First-principles data

At the r²SCAN ΔSCF on r²SCAN+rVV10 geometries level, a surface Mo atom (bonded to 10 Mo, and to 2 C of the adsorbate; level with the adsorbate-free surface's top heavy atom; one of 2 alike) beside intact adsorbed HfCp(NMe2)3 on clean (110) surface of molybdenum (coverage 0.89 per nm²) (remark: its lab check passed, but had no case like this; partly dissociated, with a bond stretched by over 18%) shows a Mo 3d5/2 core-level binding energy relative to E_F (calibrated against one experimental peak) of 227.60 eV, a Mo 3d5/2 core-level shift with respect to the substrate line of -0.30 eV, a Mo 3d5/2 initial-state shift vs. the substrate line of -0.26 eV and a final-state (screening) contribution to the Mo 3d5/2 binding energy shift from the substrate line of -0.04 eV.